Calculated properties

formula, space group, functional, remark, result
L12 ZrIr₃, -, r²SCAN, "metallic, and in good metals electrons carry most of the heat", electronic thermal conductivity LσT at 300 K (Wiedemann–Franz) 78 W/m-K; K/G 1.75; longitudinal elastic wave velocity (v_l) 5.34 km s⁻¹; S-wave velocity V_S 3.04 km s⁻¹; average sound speed v_avg 3.38 km s⁻¹; T_Debye 404 K; minimum lattice thermal conductivity 1.0 W/m-K
Ca6RhAg2, P-62m, r²SCAN, "metallic, and in good metals electrons carry most of the heat", electronic thermal conductivity LσT at 300 K (Wiedemann–Franz) 29 W/m-K; K/G 2.16; longitudinal elastic wave velocity (v_l) 3.94 km s⁻¹; S-wave velocity V_S 2.11 km s⁻¹; average sound speed v_avg 2.35 km s⁻¹; T_Debye 230 K; minimum lattice thermal conductivity 0.49 W/m-K
LaYGaSn, Amm2, r²SCAN, "metallic, and in good metals electrons carry most of the heat", electronic thermal conductivity LσT at 300 K (Wiedemann–Franz) 11 W/m-K; K/G 1.55; longitudinal elastic wave velocity (v_l) 4.40 km s⁻¹; S-wave velocity V_S 2.59 km s⁻¹; average sound speed v_avg 2.87 km s⁻¹; T_Debye 281 K; minimum lattice thermal conductivity 0.58 W/m-K
TaMoRh₆, P6̄m2, r²SCAN, "metallic, and in good metals electrons carry most of the heat", electronic thermal conductivity LσT at 300 K (Wiedemann–Franz) 50 W/m-K; K/G 2.00; longitudinal elastic wave velocity (v_l) 6.10 km s⁻¹; S-wave velocity V_S 3.34 km s⁻¹; average sound speed v_avg 3.72 km s⁻¹; T_Debye 458 K; minimum lattice thermal conductivity 1.2 W/m-K
TiVMoIr, F4̄3m, r²SCAN, "metallic, and in good metals electrons carry most of the heat", electronic thermal conductivity LσT at 300 K (Wiedemann–Franz) 39 W/m-K; K/G 2.06; longitudinal elastic wave velocity (v_l) 6.06 km s⁻¹; S-wave velocity V_S 3.29 km s⁻¹; average sound speed v_avg 3.67 km s⁻¹; T_Debye 449 K; minimum lattice thermal conductivity 1.2 W/m-K
Sr3Al2Ge2, Immm, r²SCAN, "metallic, and in good metals electrons carry most of the heat", electronic thermal conductivity LσT at 300 K (Wiedemann–Franz) 11 W/m-K; K/G 1.34; longitudinal elastic wave velocity (v_l) 4.78 km s⁻¹; S-wave velocity V_S 2.92 km s⁻¹; average sound speed v_avg 3.23 km s⁻¹; T_Debye 315 K; minimum lattice thermal conductivity 0.64 W/m-K
SrCoB, P4/nmm, r2SCAN+rVV10, "metallic, and in good metals electrons carry most of the heat", "electronic part of the thermal conductivity (WF law, r2SCAN, 300 K) 39 W/m-K; K/G 1.87; longitudinal elastic wave velocity (v_l) 4.70 km s⁻¹; S-wave velocity V_S 2.63 km s⁻¹; average sound speed v_avg 2.92 km s⁻¹; T_Debye 325 K; minimum lattice thermal conductivity 0.77 W/m-K"
Sc₄BS₃, Cmmm, r²SCAN, "metallic, and in good metals electrons carry most of the heat", electronic thermal conductivity LσT at 300 K (Wiedemann–Franz) 37 W/m-K; K/G 1.38; longitudinal elastic wave velocity (v_l) 7.68 km s⁻¹; S-wave velocity V_S 4.66 km s⁻¹; average sound speed v_avg 5.15 km s⁻¹; T_Debye 595 K; minimum lattice thermal conductivity 1.4 W/m-K
Ca₃PtAl₃Ge₂, P6̄2m, r²SCAN, "metallic, and in good metals electrons carry most of the heat", electronic thermal conductivity LσT at 300 K (Wiedemann–Franz) 24 W/m-K; K/G 1.35; longitudinal elastic wave velocity (v_l) 5.53 km s⁻¹; S-wave velocity V_S 3.37 km s⁻¹; average sound speed v_avg 3.72 km s⁻¹; T_Debye 407 K; minimum lattice thermal conductivity 0.92 W/m-K
PrNiGe, Pnma, r²SCAN, "metallic, and in good metals electrons carry most of the heat", electronic thermal conductivity LσT at 300 K (Wiedemann–Franz) 6.0 W/m-K; K/G 1.85; longitudinal elastic wave velocity (v_l) 3.95 km s⁻¹; S-wave velocity V_S 2.21 km s⁻¹; average sound speed v_avg 2.46 km s⁻¹; T_Debye 273 K; minimum lattice thermal conductivity 0.65 W/m-K
PrPd₂As₂, I4/mmm, r²SCAN, "metallic, and in good metals electrons carry most of the heat", electronic thermal conductivity LσT at 300 K (Wiedemann–Franz) 22 W/m-K; K/G 2.84; longitudinal elastic wave velocity (v_l) 4.41 km s⁻¹; S-wave velocity V_S 2.16 km s⁻¹; average sound speed v_avg 2.42 km s⁻¹; T_Debye 269 K; minimum lattice thermal conductivity 0.68 W/m-K
LaAu2, P6/mmm, r²SCAN, "metallic, and in good metals electrons carry most of the heat", electronic thermal conductivity LσT at 300 K (Wiedemann–Franz) 23 W/m-K; K/G 5.47; longitudinal elastic wave velocity (v_l) 2.93 km s⁻¹; S-wave velocity V_S 1.12 km s⁻¹; average sound speed v_avg 1.27 km s⁻¹; T_Debye 131 K; minimum lattice thermal conductivity 0.34 W/m-K
TiNb2Mo3, Cmmm, r²SCAN, "metallic, and in good metals electrons carry most of the heat", electronic thermal conductivity LσT at 300 K (Wiedemann–Franz) 54 W/m-K; K/G 4.64; longitudinal elastic wave velocity (v_l) 5.49 km s⁻¹; S-wave velocity V_S 2.25 km s⁻¹; average sound speed v_avg 2.54 km s⁻¹; T_Debye 298 K; minimum lattice thermal conductivity 0.86 W/m-K
VAl, Cmmm, r²SCAN, "metallic, and in good metals electrons carry most of the heat", electronic thermal conductivity LσT at 300 K (Wiedemann–Franz) 59 W/m-K; K/G 1.38; longitudinal elastic wave velocity (v_l) 7.07 km s⁻¹; S-wave velocity V_S 4.29 km s⁻¹; average sound speed v_avg 4.75 km s⁻¹; T_Debye 579 K; minimum lattice thermal conductivity 1.5 W/m-K
MgNbZn2, P4/mmm, r²SCAN, "metallic, and in good metals electrons carry most of the heat", electronic thermal conductivity LσT at 300 K (Wiedemann–Franz) 48 W/m-K; K/G 1.65; longitudinal elastic wave velocity (v_l) 5.29 km s⁻¹; S-wave velocity V_S 3.06 km s⁻¹; average sound speed v_avg 3.40 km s⁻¹; T_Debye 400 K; minimum lattice thermal conductivity 0.99 W/m-K
SrLaMg₂, P4/mmm, r²SCAN, "metallic, and in good metals electrons carry most of the heat", "electronic contribution to the thermal conductivity (WF law, PBEsol, 300 K) 14 W/m-K; K/G 1.44; longitudinal elastic wave velocity (v_l) 3.91 km s⁻¹; S-wave velocity V_S 2.35 km s⁻¹; average sound speed v_avg 2.60 km s⁻¹; T_Debye 239 K; minimum lattice thermal conductivity 0.46 W/m-K"